First-principles data

Calculations on a HfCoSi(001) slab (space group Pnma) (3.5 Å film) with PBEsol+DMFT yield a largest screened d-shell local moment in the paramagnetic phase of 0.149 μB, a largest unscreened (instantaneous) d-shell local moment of 1.425 μB and a quasiparticle mass enhancement factor m*/mb of 1.198. Calculations on a Fe2Pt2PdNi2(100) slab (space group C2/m) (8.1 Å film) with PBEsol+DMFT yield a largest screened d-shell local moment in the paramagnetic phase of 2.934 μB and a largest unscreened (instantaneous) d-shell local moment of 3.041 μB. With PBEsol+DMFT, we obtain for Au_Mn in HMnNiO3 (space group Cmc21) (1 in 4) a largest screened d-shell local moment in the paramagnetic phase of 3.913 μB and a largest unscreened (instantaneous) d-shell local moment of 3.992 μB. With PBEsol+DMFT, we obtain for WMoAs2Br2 (space group P3m1) a largest screened d-shell local moment in the paramagnetic phase of 0.017 μB and a largest unscreened (instantaneous) d-shell local moment of 1.716 μB. With PBEsol+DMFT, we obtain for a neutral N vacancy (next to 3 Nb and 3 Zr) in ZrTiNb2N4 (space group P3m1) (32-atom cell) a largest screened d-shell local moment in the paramagnetic phase of 0.140 μB and a largest unscreened (instantaneous) d-shell local moment of 1.612 μB. With PBEsol+DMFT, we obtain for LiRuO3 (space group C2/m) a largest screened d-shell local moment in the paramagnetic phase of 0.316 μB, a largest unscreened (instantaneous) d-shell local moment of 1.708 μB and a quasiparticle mass enhancement factor m*/mb of 1.335. With PBEsol+DMFT, we obtain for V_Rb (q = 0) in RbMnSe2 (space group I-4m2) (36-atom cell) a largest screened d-shell local moment in the paramagnetic phase of 3.879 μB and a largest unscreened (instantaneous) d-shell local moment of 4.020 μB. With PBEsol+DMFT, we obtain for Mn_Ta in TaCo2 (space group Fd-3m) (12.5% Mn) a largest screened d-shell local moment in the paramagnetic phase of 2.865 μB and a largest unscreened (instantaneous) d-shell local moment of 3.210 μB.